Within rev-vdW-DF2, a single Ti adatom on monolayer WSe2 under 1.5% of biaxial tension (remark: the same calculation in r2SCAN+rVV10 missed its lab check on barriers; a closer site of lower spin may have been missed) is found to have an E_a for hopping along the fast-diffusion direction of 0.457 eV.

Within DFT (PBEsol), a single Ni atom adsorbed on the Cu(100) surface at a biaxial tensile strain of 3% (remark: not checked against measurements) is found to have an E_a for hopping along the fast-diffusion direction of 0.946 eV and an exchange diffusion barrier with a surface atom of 0.446 eV.

Au adatom (single, isolated) on monolayer h-BN was studied in rev-vdW-DF2 (remark: the same calculation in r2SCAN+rVV10 missed its lab check on barriers), where its E_a for hopping along the fast-diffusion direction equals 0.046 eV.

Within RPBE, a single Cu adatom on Pt(111) under 3% of biaxial tension (remark: not checked against measurements) is found to have an E_a for hopping along the fast-diffusion direction of 0.177 eV.